Ni2Al3 (P-3m1), D513 structure, in tension along [10-10], other stresses relaxed
functional: r²SCAN
separation of the nickel–aluminum neighbours most extended by the load at 0% applied tensile strain: 2.417 Å
separation of the nickel–aluminum neighbours most extended by the load at 1% applied tensile strain: 2.437 Å
separation of the nickel–aluminum neighbours most extended by the load at 2.5% applied tensile strain: 2.466 Å
separation of the nickel–aluminum neighbours most extended by the load at 5% applied tensile strain: 2.517 Å
separation of the nickel–aluminum neighbours most extended by the load at 7.5% applied tensile strain: 2.568 Å
separation of the nickel–aluminum neighbours most extended by the load at 10% applied tensile strain: 2.619 Å